Q: What does r2SCAN+D4 give for C₄O₂NCl₃ (space group #4)?
A: The ΔHf is -0.26 eV/atom.

Task: estimate the GGA-PBE result for Rh₃Te₈ (space group #148).
Answer: ΔHf -0.35 eV/atom

Task: estimate the r2SCAN+rVV10 result for K3Li3P2 (space group R-3m).
Answer: ΔHf -0.55 eV/atom

Task: estimate the r2SCAN meta-GGA result for GdRh3Si2 (space group Imma).
Answer: ΔHf -1.11 eV/atom

Task: estimate the optB86b-vdW result for NaErTe₂ (space group #166).
Answer: ΔHf -1.32 eV/atom

Task: estimate the r2SCAN meta-GGA result for LaGd2Au2 (space group Pbam).
Answer: ΔHf -0.68 eV/atom

Q: What does r2SCAN meta-GGA give for Hf₂ZrAlN (space group #63)?
A: The ΔHf is -1.06 eV/atom.

Q: What does r2SCAN+rVV10 give for K₂Al₂As₂O₇ (space group #44)?
A: The ΔHf is -2.31 eV/atom.

Task: estimate the r2SCAN+U result for Ba₂Co₂O₅ (space group #4).
Answer: ΔHf -2.06 eV/atom

Task: estimate the r2SCAN meta-GGA result for Cu₂GaSiPS₃ (space group #31).
Answer: ΔHf -0.51 eV/atom

Task: estimate the r2SCAN meta-GGA result for Ti4Fe3Rh (space group Im-3m).
Answer: ΔHf -0.37 eV/atom

Task: estimate the r2SCAN meta-GGA result for Sr3Mn2As2Te2 (space group R-3m).
Answer: ΔHf -1.38 eV/atom

Q: What does HSE06 hybrid DFT give for NaBi(CO₃)₂ (space group #155)?
A: The ΔHf is -1.49 eV/atom.

Task: estimate the r2SCAN+rVV10 result for cubic Na₃SbSe₄.
Answer: ΔHf -0.88 eV/atom

Q: What does r2SCAN+U give for KSrMo₂O₆ (space group #216)?
A: The ΔHf is -2.38 eV/atom.

Q: What does r2SCAN+rVV10 give for NaYTe₂ (space group #141)?
A: The ΔHf is -1.54 eV/atom.

Task: estimate the GGA-PBE result for YZn₁₂ (space group #139).
Answer: ΔHf -0.18 eV/atom

Q: What does r2SCAN meta-GGA give for MnCo₃ (space group #166)?
A: The ΔHf is -0.07 eV/atom.

Q: What does r2SCAN meta-GGA give for Mg3Fe3O8 (space group R-3m)?
A: The ΔHf is -2.17 eV/atom.

Task: estimate the r2SCAN+D4 result for LuPtI (space group #166).
Answer: ΔHf -1.21 eV/atom

Q: What does r2SCAN meta-GGA give for Al₂(CN₂)₃ (space group #167)?
A: The ΔHf is -0.53 eV/atom.

Task: estimate the r2SCAN meta-GGA result for Mn3Co6Ga2Ge6 (space group R-3m).
Answer: ΔHf -0.04 eV/atom

Q: What does r2SCAN+U give for MoPO₄ (space group #62)?
A: The ΔHf is -2.33 eV/atom.

Q: What does r2SCAN+U give for Ni₃CoO₄ (space group #221)?
A: The ΔHf is -1.23 eV/atom.